[r2SCAN+rVV10] CF4 on fluorinated α-Al2O3(0001), bridging F density 15.3 × 10¹⁴ cm⁻², molecularly adsorbed at 0.73 per nm²: net Bader charge of the adsorbate = 0.00 e, vacuum level shift upon adsorption = -0.01 eV
[rev-vdW-DF2] Mo((CH3)3CN)2(N(CH3)2)2(NH) adsorbed on Mo/N-terminated β-Mo2N(001): net Bader charge of the adsorbate = -1.17 e, change in work function due to adsorption of one adsorbate per 1.62 nm² = -1.10 eV, highest harmonic wavenumber of the adsorbate = 3370 cm-1
[rev-vdW-DF2] cyclo[CCHCHCHCH] adsorbed on Si-terminated Mo3Si(110): net Bader charge of the adsorbate = -1.13 e, change in work function due to adsorption of one adsorbate per 1.35 nm² = -0.20 eV, highest harmonic wavenumber of the adsorbate = 3127 cm-1
[r2SCAN+rVV10] acetic acid adsorbed on bare bixbyite In2O3(111), molecularly adsorbed at 0.56 per nm² (remark: at best metastable, as a reacted form is lower in r2SCAN+rVV10): net Bader charge of the adsorbate = -0.16 e, vacuum level shift upon adsorption = 0.19 eV
[r2SCAN+rVV10] OH adsorbed on α-cristobalite SiO2(101) with 4.9 F per nm², molecularly adsorbed at 0.61 per nm²: net Bader charge of the adsorbate = -0.02 e, vacuum level shift upon adsorption = -0.24 eV, magnitude of the net Hirshfeld spin moment on the adsorbate = 0.94 Bohr magnetons
[r2SCAN+rVV10] PH3 precursor or reactant on a fluorinated monoclinic ZrO2(-111) surface with 18.0 fluorine atoms per nm², molecularly adsorbed at 0.75 per nm² (remark: the surface is metastable, as it has a lower form; a bond of the surface opens): net Bader charge of the adsorbate = 0.16 e, vacuum level shift upon adsorption = -0.47 eV
[rev-vdW-DF2] Ru(cyclo[CCHCHCHCH])Cp adsorbed on Al-terminated RuAl(100): net Bader charge of the adsorbate = -2.31 e, change in work function due to adsorption of one adsorbate per 1.61 nm² = 0.15 eV, highest harmonic wavenumber of the adsorbate = 3155 cm-1
[rev-vdW-DF2] CH2CHCHCH2-precovered Mo(110) (1.8 CH2CHCHCH2 per nm²) with adsorbed CH3CHOH, A = 1.12 nm²: net Bader charge of the adsorbate = -0.54 e, ΔΦ (after minus before adsorption) = -0.29 eV, highest harmonic wavenumber of the adsorbate = 3488 cm-1
[r2SCAN+rVV10] SiCl4 adsorbed on Ge(100)-(2×1), with one H on each dimer atom, coverage 0.78 per nm², intact: net Bader charge of the adsorbate = -0.03 e, vacuum level shift upon adsorption = -0.03 eV
[r2SCAN+rVV10] NH2 on hydroxylated monoclinic HfO2(001) with 7.6 bridging OH per nm², molecularly adsorbed at 0.95 per nm²: net Bader charge of the adsorbate = -0.05 e, vacuum level shift upon adsorption = -0.51 eV, magnitude of the net Hirshfeld spin moment on the adsorbate = 0.79 Bohr magnetons
[rev-vdW-DF2] CCHCCCH(C)O on Ru(10-15): net Bader charge of the adsorbate = -2.05 e, change in work function due to adsorption of one adsorbate per 1.35 nm² = -0.03 eV, highest harmonic wavenumber of the adsorbate = 2921 cm-1
[rev-vdW-DF2] NH on Ir(211): net Bader charge of the adsorbate = -0.50 e, change in work function due to adsorption of one adsorbate per 1.09 nm² = -0.36 eV, highest harmonic wavenumber of the adsorbate = 3370 cm-1
[rev-vdW-DF2] Al(CH3)3 adsorbed on the Al/Ni-terminated (110) surface of NiAl at an acetylacetonate precoverage of 1.2 nm⁻², 1.64 nm² cell, acac: acetylacetonate: net Bader charge of the adsorbate = -0.17 e, ΔΦ (after minus before adsorption) = 0.13 eV, highest harmonic wavenumber of the adsorbate = 3009 cm-1
[rev-vdW-DF2] Rh(Me-amd) adsorbed on Rh(111), Me-amd: N,N'-dimethylacetamidinate: net Bader charge of the adsorbate = -0.09 e, change in work function due to adsorption of one adsorbate per 1.01 nm² = -1.66 eV, highest harmonic wavenumber of the adsorbate = 3089 cm-1
[rev-vdW-DF2] CNH adsorbed on Si-terminated MnP-type RhSi(011) (axes b < a < c): net Bader charge of the adsorbate = -0.72 e, change in work function due to adsorption of one adsorbate per 1.58 nm² = -0.21 eV, highest harmonic wavenumber of the adsorbate = 3341 cm-1
[rev-vdW-DF2] star-C4 adsorbed on Al/Co-terminated CoAl(110), star-C4: three bare carbon atoms around a fourth (remark: the program warned about an electronic state): net Bader charge of the adsorbate = -2.77 e, change in work function due to adsorption of one adsorbate per 0.91 nm² = 0.11 eV, highest harmonic wavenumber of the adsorbate = 1033 cm-1
[r2SCAN+rVV10] AsH3 on hydroxyl-covered wurtzite ZnO (10-10) with μ1-OH, bridging OH and H2O densities of 3.0, 3.0 and 3.0 nm⁻², respectively, molecularly adsorbed at 0.75 per nm²: net Bader charge of the adsorbate = 0.03 e, vacuum level shift upon adsorption = -0.05 eV
[r2SCAN+rVV10] AsH3 on clean CoSi2(111) with a Si-Co-Si trilayer termination, molecularly adsorbed at 0.91 per nm²: net Bader charge of the adsorbate = 0.19 e, change in surface work function due to the adsorbate = -0.66 eV
[rev-vdW-DF2] CH3C(CH2)NC(CH3)NCCH3 adsorbed on Ni-terminated δ-Ni2Si(100) (axes b < a < c): net Bader charge of the adsorbate = -0.77 e, change in work function due to adsorption of one adsorbate per 1.05 nm² = -1.56 eV, highest harmonic wavenumber of the adsorbate = 3107 cm-1
[rev-vdW-DF2] SiCl3(ads) on NbSi2(10-12) with Si termination: net Bader charge of the adsorbate = -0.55 e, change in work function due to adsorption of one adsorbate per 1.53 nm² = 0.30 eV, highest harmonic wavenumber of the adsorbate = 473 cm-1
[r2SCAN+rVV10] dicobalt hexacarbonyl tert-butylacetylene adsorbed on bare NiSi(010), in the setting Pnma, whose b is the shortest axis, coverage 0.44 per nm², intact (remark: partly dissociated, with a bond stretched by over 18%; the thin slab distorts; the surface is metastable, as it has a lower form; a bond of the surface opens): net Bader charge of the adsorbate = -2.38 e, change in surface work function due to the adsorbate = 0.22 eV
[rev-vdW-DF2] TaF2 adsorbed on Si-terminated TaSi2(10-12): net Bader charge of the adsorbate = 0.44 e, change in work function due to adsorption of one adsorbate per 1.53 nm² = 0.30 eV, highest harmonic wavenumber of the adsorbate = 606 cm-1
[r2SCAN+rVV10] F2 adsorbed on β-Si3N4(0001) with 6.0 OH and 6.0 NH per nm², coverage 0.67 per nm², intact (remark: the surface is metastable, as it has a lower form; at best metastable, as a reacted form is lower in r2SCAN+rVV10): net Bader charge of the adsorbate = -0.06 e, vacuum level shift upon adsorption = 0.04 eV
[r2SCAN+rVV10] hexafluoroacetylacetone (enol) adsorbed on amorphous Si2N2O with 1.7 NH2, 3.4 OH and 3.4 NH per nm², molecularly adsorbed at 0.85 per nm² (remark: one small patch, and a learned potential made the glass; the surface is metastable, as it has a lower form; at best metastable, as a reacted form is lower in r2SCAN+rVV10): net Bader charge of the adsorbate = -0.51 e, vacuum level shift upon adsorption = 0.31 eV